bare Ru(0001), reaction Hf(OiPr)4 → C12H27HfO4* + H* (by C-H scission; Hf(OiPr)4 = tetraisopropoxohafnium) at a full inhibitor layer of butanethiol (bound by BuSH → C4H9S* + ½ H2; 5.7 per nm²), less one molecule per cell,, 1.57 nm² cell, gas at 10 Pa; transition-state theory on r2SCAN+rVV10 (remark: not checked against measurements; an unconfirmed saddle; assumes that the H is carried off; with estimated vibrations); log10 of the net rate per site in s⁻¹ at 150 °C, ignoring competing reactions -4.7; log10 of the net rate per site in s⁻¹ at 250 °C, ignoring competing reactions -4.7; log10 of the net rate per site in s⁻¹ at 350 °C, ignoring competing reactions -4.7
amorphous Al2O3 with 7.2 OH per nm², reaction O-H* + Mo(PhEt)2 → O-Mo(PhEt)(PhEt·H)* (Mo(PhEt)2 = bis(ethylbenzene)molybdenum) at a full inhibitor layer of butylphosphonic acid (bound by BuPO3H2 + OH* → PC4H10O3* + H2O; 5.4 per nm²), less one molecule per cell,, 1.11 nm² cell, gas at 10 Pa; transition-state theory on optB88-vdW//r2SCAN+rVV10 (remark: not checked against measurements; crowded by its periodic images; from a constrained structure, not a true saddle; one patch of a glass that a learned potential made; the final products' energy is unknown; the reference layer relaxed to a lower form; the slab has a lower form; with estimated vibrations); log10 of the net rate per site in s⁻¹ at 150 °C, ignoring competing reactions -92.2; log10 of the net rate per site in s⁻¹ at 250 °C, ignoring competing reactions -74.9; log10 of the net rate per site in s⁻¹ at 350 °C, ignoring competing reactions -63.2
bare Cu(111), reaction [C5H9O2]* + HfCp(NMe2)3 → NMe2* + [C5H9O2]Hf(C5H5)(NMe2)2* (HfCp(NMe2)3 = (cyclopentadienyl)tris(dimethylamido)hafnium) at a full inhibitor layer of pivalic acid (bound by tBuCOOH → C5H9O2* + ½ H2; 3.4 per nm²), 1.48 nm² cell, gas at 10 Pa; transition-state theory on rev-vdW-DF2//r2SCAN+rVV10 (remark: not checked against measurements; a higher saddle may lie on the way; a surface atom is drawn up, over an unknown barrier; an unconfirmed saddle; with estimated vibrations); log10 of the net rate per site in s⁻¹ at 150 °C, ignoring competing reactions -26.1; log10 of the net rate per site in s⁻¹ at 250 °C, ignoring competing reactions -21.6; log10 of the net rate per site in s⁻¹ at 350 °C, ignoring competing reactions -18.5
amorphous SiO2 with 4.1 OH/nm², reaction [C2H3O2]* + Mo(NtBu)2(NMe2)2 → NMe2* + [C2H3O2]Mo(NtBu)2(NMe2) (Mo(NtBu)2(NMe2)2 = bis(tert-butylimido)bis(dimethylamido)molybdenum) at a full inhibitor layer of acetic acid (bound by AcOH + OH* → C2H3O2* + H2O; 3.4 per nm²), 10 Pa gas pressure, 1.45 nm² cell; transition-state theory on optB88-vdW//r2SCAN+rVV10 (remark: not checked against measurements; from a constrained structure, not a true saddle; one patch of a glass that a learned potential made; the slab has a lower form; with estimated vibrations); log10 of the net rate per site in s⁻¹ at 150 °C, ignoring competing reactions -6.0; log10 of the net rate per site in s⁻¹ at 250 °C, ignoring competing reactions -5.7; log10 of the net rate per site in s⁻¹ at 350 °C, ignoring competing reactions -5.5